Simulation summary

[r2SCAN meta-GGA] sigma-5 (210)[001] symmetric tilt grain boundary in fcc Ir with S impurity, lowest-energy interstitial site, one solute atom per 0.83 nm² (remark: this method missed its lab check): dopant or impurity segregation energy, bulk Ir substitutional site as zero (negative if trapped) = -1.52 eV